First-principles data

At the r²SCAN+rVV10 level, AlN (wurtzite), B content 8.33% of cation sites ((0001) film under -2% biaxial strain, one quasirandom Al$_{44}$B$_4$N$_{48}$ supercell, lowest of the unconstrained polarization-reversal paths found, 48 f.u. reversed) shows a volume per cation site at the transition state of 19.75 Å3, a c/a ratio at the saddle point of 1.689 and a computed bandgap (at the transition state) of 4.71 eV.
At the rev-vdW-DF2 level, the elementary reaction Ti(N(CH$_3$)$_2$)Cl$_2$* → TiCl$_2$* + N(CH$_3$)$_2$* on the Al termination of Al$_3$Ti(110) (remark: this method puts whole depositions too far uphill) shows a ΔE$_{rxn}$ (species adsorbed separately) of 0.17 eV.
According to RPBE on r²SCAN geometries, Al-site In (In$_{Al}$) in AlNi [Pm$\bar{3}$m] (remark: not checked against measurements) has a heat of solution of indium (references: bulk In and bulk Al) of 1.62 eV.
At the RPBE-D3//r²SCAN+rVV10 level, NO$_2$ on hydroxylated α-Al$_2$O$_3$(0001) with 15.3 bridging OH per nm² (molecular adsorption, coverage 0.73 nm⁻²) (remark: not checked against measurements) shows an E$_{slab}$+ads − E$_{slab}$ − E$_{ads}$,free of -0.34 eV.
At the r²SCAN + a Boltzmann size-effect model level, Ag$_2$SrGe$_2$ [I4/mmm] (orientation-averaged, single crystal, diffuse surface scattering (p = 0)) (remark: not checked against measurements; its bulk resistivity comes from a calculation that missed its lab check) shows a ρ$_{film}$ (5 nm, 295 K) of 29.0 μΩ-cm, a ρ$_{film}$ (10 nm, 295 K) of 21.4 μΩ-cm, a ρ$_{film}$ (20 nm, 295 K) of 17.3 μΩ-cm and a ρ$_{film}$ (50 nm, 295 K) of 14.9 μΩ-cm.
At the LDA on r²SCAN+rVV10 geometries level, a short-circuited MoN(0001)/Hf$_{0.5}$Zr$_{0.5}$O$_2$(111)/MoN(0001) capacitor with a polar Pca2_1 film and Mo-terminated electrodes (single-domain ordered-alloy film of 6 cation layers, abrupt interfaces, NiAs-type MoN coherently strained to the film, cubic fluorite as the polarization reference) (remark: the same calculation in HSE06 missed its lab check; the electrode is strained by up to 5.4%) shows a φ$_{Bn}$ at the interface where P points from the electrode into the film of 1.16 eV, a conduction-band offset from the electrode Fermi level (P toward the interface) of 0.92 eV, a hole injection barrier at the electrode from which the polarization points away of 2.81 eV and a Φ$_p$ (P pointing toward the interface) of 3.05 eV.
According to HSE06 on r²SCAN+rVV10 geometries, a freestanding HfO$_2$ membrane with (001) faces and 6 cation layers, derived from the monoclinic P21/c polymorph (2 O replaced by NH on each surface per 26 Å² cell) (remark: not checked against measurements; sensitive to the arrangement of H; the k-mesh can miss a band edge) has an EA (bulk band edge, mean of both faces) of 0.81 eV.
At the RPBE//rev-vdW-DF2 level, the reaction Co(PF3)4* → Co(PF3)3* + PF3* on Si-terminated CoSi2(111) (remark: the surface itself rearranges; the saddle is mainly another motion than the bond's breaking) shows a forward activation barrier from the adsorbed reactant of 1.01 eV.
At the HSE06 on r²SCAN+rVV10 geometries level, B3-type AlN with cation-site occupancies of 4.17% Be and 4.17% Hf (unstressed, disorder represented by a single Al$_{44}$Be$_2$Hf$_2$N$_{48}$ quasirandom cell) (remark: not checked against measurements) shows a VBO vs. wurtzite phase, anion-site alignment of 0.17 eV and a conduction band minimum relative to that of the wurtzite phase, anion-aligned of -1.30 eV.
At the DFT (LDA) level, Zr-substituted perovskite SrTiO$_3$ (6 Zr on Ti sites per 8 formula units) (single SQS, relaxed to zero stress) (remark: not checked against measurements) shows an energy measured from the phase-separated perovskites 0.25 SrTiO$_3$ + 0.75 SrZrO$_3$ of 64.3 meV per formula unit.
At the optB88-vdW//rev-vdW-DF2 level, CHNH adsorbed on Hf/N-terminated HfN(100) (remark: the same calculation in rev-vdW-DF2 missed its lab check; the program warned about an electronic state) shows a ΔE$_{form}$ with CH$_4$, NH$_3$ and H$_2$ gases as the energy reference of 0.74 eV.
According to DFT-PBEsol, vacancy-compensated Zn-doped HfO$_2$ in the antipolar Pbca structure, 9.38% Zn on cation sites, 4.69% V_O on O sites (unstressed, disorder represented by a single Hf$_{29}$Zn$_3$O$_{61}$ quasirandom cell) (remark: not checked against measurements) has a min(a$_{pc}$, b$_{pc}$, c$_{pc}$) of 5.008 Å, an intermediate axis length of the pseudocubic unit cell of 5.067 Å and a longest pseudocubic lattice parameter of 5.168 Å.
At the LAK on r²SCAN geometries level, an O atom (bonded to 2 Ga and 1 Zn at 1.84 to 1.93 Å) in amorphous InGaZnO$_4$ (melt-quench model no. 4, without defects) (remark: such values missed their lab check; a learned potential made the glass) shows a C_Q(¹⁷O) of 3.37 MHz.
At the scalar-relativistic LDA level, an isolated pair of neutral Zr atoms (lowest electronic state found, spin-unrestricted) (remark: unlike r2SCAN's) shows a 2M_S at R = 0.3 Å of 2, a 2M_S at R = 0.4 Å of 0.00, a 2M_S at R = 1.3 Å of 2, a 2M_S at R = 1.4 Å of 2, a 2M_S at R = 1.5 Å of 2 and a 2M_S at R = 1.6 Å of 2.
At the B2GP-PLYP-D3(BJ)//ωB97X-D3(BJ) level, the gas-phase dissociative electron attachment e⁻ + TaCl4(SMe) → TaCl3(SMe) + Cl⁻ (remark: not checked against measurements) shows a reaction threshold energy from thermochemistry at 0 K of 0.23 eV.
According to HSE06 (partly with r²SCAN force constants) + T-matrix and Boltzmann transport, As on Ga's site in zinc-blende GaP [F-43m] (charge +2, no free-carrier scattering, 1e20 defects/cm³) (remark: the same calculation in r2SCAN missed its lab check on dopants that give free carriers; the defect's scattering is probably a little low) has an average inverse phonon lifetime due to defects at 0.5 THz of 0.0014 ns⁻¹, an average inverse phonon lifetime due to defects at 1 THz of 0.025 ns⁻¹, an average inverse phonon lifetime due to defects at 1.5 THz of 0.13 ns⁻¹, an average inverse phonon lifetime due to defects at 2 THz of 0.71 ns⁻¹ and an average inverse phonon lifetime due to defects at 3 THz of 26 ns⁻¹.
According to RPBE//rev-vdW-DF2, adsorbed MoF$_6$ on Mo(111) (remark: the same calculation in rev-vdW-DF2 missed its lab check) has a chemisorption or physisorption energy (negative if bound) of -2.60 eV and a formation energy relative to Mo(s), HF(g) and H$_2$(g) of -3.74 eV.
According to DD-r²SCAN, Al on a lattice site complexed with a H interstitial (Al$_{C}$–H$_{i}$) in diamond (C) (lowest-energy structure taken separately for each charge) (remark: the pair may not be bound) has a (-1/-2) CTL above the VBM of 5.13 eV, a pressure coefficient of ε(-1/-2) − E$_V$ of 4 meV/GPa and a d[E$_C$ − ε(-1/-2)]/dP of 1 meV/GPa.
According to DD-RSH-CAM, Si-site B (B$_{Si}$) in FeSi-type RuSi [P2$_1$3] (remark: this method missed its lab check) has a most positive stable charge of 0.00 e and a minimum stable charge q$_{min}$ of -1 e.
At the harmonic transition-state theory on RPBE//rev-vdW-DF2 level, the cleavage of cyclo[CH(SiCl$_3$)CHCHCHCH]* into C5H5* and SiCl$_3$* on the Si-terminated (10$\bar{1}$1) facet of hexagonal-phase MoSi$_2$ shows a base-10 logarithm of the forward reaction rate constant in s⁻¹ at 200 °C of -8.5, a base-10 logarithm of the forward reaction rate constant in s⁻¹ at 300 °C of -4.5, a base-10 logarithm of the forward reaction rate constant in s⁻¹ at 400 °C of -1.8, a log10 of the reverse rate coefficient in s⁻¹ per surface site at 300 °C, for unit coverages of the reacting species of -1.8 and a common logarithm of the reaction probability per molecule striking the surface from the gas at 300 °C of -21.9.
According to transition-state theory on HSE06-D3(BJ)//r²SCAN+rVV10, the reaction MoF6 → MoF5* + F* at a full inhibitor layer of acetylacetone (enol) (bound by Hacac → C5H7O2* + H*; 0.7 per nm²) on amorphous SiO2 with 4.1 OH per nm² (1.45 nm² cell, gas at 10 Pa) (remark: not checked against measurements; a product has no bond to the surface, and might desorb; from a constrained structure, not a true saddle; one patch of a glass that a learned potential made; the product can fall back, so it assumes a further step that takes 1 s; the slab has a lower form; with estimated vibrations) has a base-10 logarithm of the per-site net rate in s⁻¹ at 250 °C, assuming no competing reactions of -3.0, a base-10 logarithm of the per-site net rate in s⁻¹ at 400 °C, assuming no competing reactions of -3.2 and a base-10 logarithm of the per-site net rate in s⁻¹ at 550 °C, assuming no competing reactions of -4.8.
According to r²SCAN+rVV10, C16 Al$_2$Cu has a relaxed volume difference with respect to the rev-vdW-DF2 value of -3.4 %.
At the DFT-r2SCAN level, an O atom (bonded to 2 In and 1 Zn; to 3 In and 1 Zn without the defect; 3.21 Å from the defect) at an O vacancy (charge +2; the missing O was bonded to 3 In and 1 Zn; nearest metals In at 2.3 Å, Zn at 2.5 Å, In at 2.7 Å, In at 3.2 Å and In at 3.3 Å) in amorphous In-Zn oxide (In:Zn = 1:2) (remark: such values missed their lab check; a learned potential made the glass) shows a C_Q(¹⁷O) of 4.36 MHz and an asymmetry parameter of the nuclear quadrupole interaction of 0.06.
At the PBE0-D3(BJ)//ωB97X-D3(BJ) level, the gas-phase dissociative electron attachment e⁻ + Ti(SMe)4 → Ti(SMe)3⁻ (rearranged) + SMe (remark: not checked against measurements) shows a reaction threshold energy from thermochemistry at 0 K of 1.57 eV.